{"formula": "Ir3PtNi4Si8", "sg": "Pm", "case": "neutral Ni interstitial, 32-atom cell", "xc": "HSE06", "N(E) within ~0.4 eV of EF [states/eV per atom]": 0.172}